Calculated properties

Formula	Symmetry	Method	max. long-lived d moment (PM state) [μB]	Maximum short-time (τ = 0) d-shell moment [μB]
La2Ni2O5	No. 15	PBEsol+DMFT	1.821	1.874